Task: estimate the r2SCAN+rVV10 result for the reaction AsH3(g) → AsH2* + H* (dissociative adsorption; AsH2 goes to the B atom and H to the Ge atom) at the two atoms of one dimer (bare Ge and bare B) on clean Ge(001)-(2×1) (2.56 nm² supercell).
Answer: d(As–B) at the TS (bond formed) 2.05 Å, d(H–Ge) at the TS (bond formed) 1.99 Å, d(As–H) at the TS (bond cleaved) 1.71 Å and lower bound on the imaginary mode frequency at the first-order saddle point 879 cm^-1